Crystal & Space group & Theory & Result \\
\hline
HgCrSeO6 & C2 & r²SCAN & 5d-projected electron count per Hg site in the occupied bands 9.9; DOS-weighted average of E − E_VBM over occupied Hg 5d states -5.18 eV; 3d-projected electron count per Cr site in the occupied bands 3.9; DOS-weighted average of E − E_VBM over occupied Cr 3d states -2.90 eV; 4p-projected electron count per Se site in the occupied bands 1.4; DOS-weighted average of E − E_VBM over occupied Se 4p states -7.15 eV \\
MnRh2Se4 & Fd-3m & r²SCAN & 3d-projected electron count per Mn site in the occupied bands 5.3; DOS-weighted average of E − E_VBM over occupied Mn 3d states -3.02 eV; 4d-projected electron count per Rh site in the occupied bands 8.0; DOS-weighted average of E − E_VBM over occupied Rh 4d states -2.33 eV; 4p-projected electron count per Se site in the occupied bands 4.5; DOS-weighted average of E − E_VBM over occupied Se 4p states -3.35 eV \\
K2Zn3AlF12 & R-3m & r²SCAN & 2p-projected electron count per F site in the occupied bands 5.7; band center ε_2p − E_F of occupied F states -2.50 eV \\
CaCu2GaAl & Imm2 & r²SCAN & 3d-projected electron count per Cu site in the occupied bands 9.7; band center ε_3d − E_F of occupied Cu states -3.21 eV; 4s-projected electron count per Ga site in the occupied bands 1.3; band center ε_4s − E_F of occupied Ga states -6.46 eV; 4p-projected electron count per Ga site in the occupied bands 2.8; band center ε_4p − E_F of occupied Ga states -2.61 eV \\
Ba3VO5 & P4/ncc & r2SCAN+U & 5p-projected electron count per Ba site in the occupied bands 5.8; DOS-weighted average of E − E_VBM over occupied Ba 5p states -13.05 eV; 3d-projected electron count per V site in the occupied bands 3.1; DOS-weighted average of E − E_VBM over occupied V 3d states -4.36 eV; 2p-projected electron count per O site in the occupied bands 5.1; DOS-weighted average of E − E_VBM over occupied O 2p states -4.01 eV \\
MnRh3Zn2 & Cmmm & r²SCAN & 3d-projected electron count per Mn site in the occupied bands 5.5; band center ε_3d − E_F of occupied Mn states -2.66 eV; 4d-projected electron count per Rh site in the occupied bands 8.6; band center ε_4d − E_F of occupied Rh states -2.25 eV; 3d-projected electron count per Zn site in the occupied bands 10; band center ε_3d − E_F of occupied Zn states -6.80 eV \\
Sc3Ag2In3 & P-62m & r²SCAN & 3d-projected electron count per Sc site in the occupied bands 1.8; band center ε_3d − E_F of occupied Sc states -1.74 eV; 4d-projected electron count per Ag site in the occupied bands 9.7; band center ε_4d − E_F of occupied Ag states -5.68 eV; 5s-projected electron count per In site in the occupied bands 1.2; band center ε_5s − E_F of occupied In states -5.78 eV \\
La2ZnSe & Cmcm & r2SCAN+rVV10 & 5d-projected electron count per La site in the occupied bands 2.3; band center ε_5d − E_F of occupied La states -2.08 eV; 4f-projected electron count per La site in the occupied bands 0.2; band center ε_4f − E_F of occupied La states -1.86 eV; 3d-projected electron count per Zn site in the occupied bands 9.9; band center ε_3d − E_F of occupied Zn states -7.13 eV \\
La5CoSn2 & Pbam & r²SCAN & 5d-projected electron count per La site in the occupied bands 2.1; band center ε_5d − E_F of occupied La states -1.49 eV; 4f-projected electron count per La site in the occupied bands 0.2; band center ε_4f − E_F of occupied La states -1.20 eV; 3d-projected electron count per Co site in the occupied bands 7.9; band center ε_3d − E_F of occupied Co states -1.78 eV \\
La2Fe2Co15 & R-3m & r²SCAN & 5d-projected electron count per La site in the occupied bands 2.6; band center ε_5d − E_F of occupied La states -2.81 eV; 4f-projected electron count per La site in the occupied bands 0.2; band center ε_4f − E_F of occupied La states -1.96 eV; 3d-projected electron count per Fe site in the occupied bands 6.7; band center ε_3d − E_F of occupied Fe states -3.08 eV \\
C19H13BrO2 & P21 & r2SCAN+rVV10 & 2p-projected electron count per C site in the occupied bands 2.8; DOS-weighted average of E − E_VBM over occupied C 2p states -4.95 eV; 1s-projected electron count per H site in the occupied bands 0.7; DOS-weighted average of E − E_VBM over occupied H 1s states -5.83 eV; 2p-projected electron count per O site in the occupied bands 4.5; DOS-weighted average of E − E_VBM over occupied O 2p states -4.20 eV \\
Li2CuNiF6 & P21/c & r2SCAN+U & 3d-projected electron count per Cu site in the occupied bands 9.1; DOS-weighted average of E − E_VBM over occupied Cu 3d states -2.90 eV; 3d-projected electron count per Ni site in the occupied bands 8.1; DOS-weighted average of E − E_VBM over occupied Ni 3d states -1.70 eV; 2p-projected electron count per F site in the occupied bands 5.8; DOS-weighted average of E − E_VBM over occupied F 2p states -3.06 eV \\